Within HSE06, Al5N2SbP2 (Cm) (remark: doubtful: it includes the strain energy of another functional's geometry) is found to have a mixing energy relative to Al5N2P3 and Al5N2Sb3 in the Imm2 structure of 13.04 meV atom⁻¹.
Al5N2Sb2P (Cm) was studied in LDA (remark: doubtful: it includes the strain energy of another functional's geometry), where its mixing energy relative to Al5N2P3 and Al5N2Sb3 in the Imm2 structure equals 24.80 meV atom⁻¹.